Simulation summary

TASK gives an O vacancy with added NH near the a-La2O3/a-SiO2 interface (d_int = 1.8 Å (in a-La2O3, from interface #1)) (remark: one site in one model; the passivant doesn't stay bonded at the defect; its depth differs with its charge; the same calculation in HSE06 missed its lab check) an E(0/-2) − EV, with EV of amorphous La2O3 of 3.44 eV. TASK predicts that oxygen vacancy (V_O) close to the interface between amorphous La2O3 and amorphous HfO2 (1.3 Å from interface 1 in a-HfO2, coordinated by 3 Hf and 1 La) (remark: one site in one model; a metastable level in HSE06; the same calculation in HSE06 missed its lab check) has an E(0/-1) − EV, with EV of amorphous La2O3 of 3.75 eV.